crystal; case; method; remark; minimum bond distance r_min(Ru–Ru) [Å]; length of the longest ruthenium–ruthenium bond [Å]; Ru–Cl bond length to the adsorbate [Å]; Ru–Mo bond length to the adsorbate [Å]
bare Ru(0001) slab; "surface Ru atom (bonded to 9 Ru, and to Cl and Mo of the adsorbate; 0.1 Å above the adsorbate-free surface's top heavy atom) beside the adsorbed product of the step MoOCl4 → MoOCl3* + Cl*, adsorbed at an areal density of 0.99/nm²"; r2SCAN+rVV10; the product may have lower forms; 2.62; 2.84; 2.43; 2.78